Crystal & System & Functional & Nearest nonbonded approach of adsorbate H to surface Cl [angstrom] & Largest change in carbon-hydrogen bond length on adsorption [angstrom] & Largest adsorption-induced change in C-C bond length [angstrom] \\
\hline
adsorbed C$_{2}$H$_{6}$ on Si(111):Cl with every surface Si site bearing one Cl & intact molecule, surface coverage 0.87 nm^-2 & r2SCAN+rVV10 & 3.02 & 0.001 & 0.000 \\